Simulation summary

| Crystal | System | Method | Remark | Result |
|---|---|---|---|---|
| amorphous SiO2 with 4.1 OH per nm² | reaction O-SiMe2Cl* + H2O → O-SiMe2(OH)* + HCl (co-reactant's ligand exchange; following O-H* + SiMe2Cl2 → O-SiMe2Cl* + HCl; the grafted Si is bonded to one O of the surface), 1.45 nm² cell | transition-state theory on rev-vdW-DF2//r²SCAN+rVV10 | r2SCAN+rVV10 missed its lab check on barriers; one patch of a glass that a learned potential made | log10 surface reaction rate constant (s⁻¹, from the adsorbed state, 300 °C) 1.4; log10 surface reaction rate constant (s⁻¹, from the adsorbed state, 400 °C) 2.6 |
| Ge(100) (2×1) dimer surface, one SH and one H per dimer, SH on the same-side atom of successive dimers | reaction S-H* + ZnEt2 → S-ZnEt* + C2H6 (first ligand exchange), surface supercell of 1.28 nm² | transition-state theory on rev-vdW-DF2//r²SCAN+rVV10 | r2SCAN+rVV10 missed its lab check on barriers | log10 k_ads→TS (k in s⁻¹) at 100 °C 5.6; log10 k_ads→TS (k in s⁻¹) at 200 °C 7.0; log10 k_ads→TS (k in s⁻¹) at 300 °C 7.9; log10 k_ads→TS (k in s⁻¹) at 400 °C 8.6 |
| otherwise clean GaAs(110) surface | reaction SiH3* → SiH2* + H* (decomposition of an adsorbed fragment; the group's H moves to a surface Ga atom that is two bonds from its site, and its Si atom bonds to a surface As atom that is three or more bonds from its site) at two bonded surface atoms (Ga-SiH3 and As-H), surface supercell of 1.35 nm² | transition-state theory on RPBE//r²SCAN+rVV10 | r2SCAN+rVV10 missed its lab check on barriers | log10 of the rate constant in s⁻¹ at 400 °C 4.0; log10 of the rate constant in s⁻¹ at 550 °C 5.4; log10 of the rate constant in s⁻¹ at 700 °C 6.4 |
| adsorbate-free InAs(110) | reaction TiCl4 → TiCl3* + Cl* (dissociative adsorption), surface supercell of 1.57 nm² | transition-state theory on r²SCAN+rVV10 | this method missed its lab check on barriers | log10 k_ads→TS (k in s⁻¹) at 100 °C 9.5; log10 k_ads→TS (k in s⁻¹) at 200 °C 10.2; log10 k_ads→TS (k in s⁻¹) at 300 °C 10.6; log10 k_ads→TS (k in s⁻¹) at 400 °C 10.9 |